DFT results

Within PBEsol, cubic AgCu2Al [F-43m] is found to have a lowest optical phonon at the zone centre (negative if imaginary) of 137.1 cm⁻¹.
Within PBEsol, trigonal RbAgI2 [P-3m1] (pressure: 3 GPa) is found to have a lowest optical phonon at the zone centre (negative if imaginary) of 64.62 cm⁻¹.
hexagonal Li2SO [P63mc] was studied in MACE-MPA-0 (machine-learned potential), where its lowest optical phonon at the zone centre (negative if imaginary) equals -79.74 cm⁻¹.
Within MACE-MPA-0 (machine-learned potential), cubic PtLiSi [F-43m] is found to have a lowest optical phonon at the zone centre (negative if imaginary) of 239.2 cm⁻¹.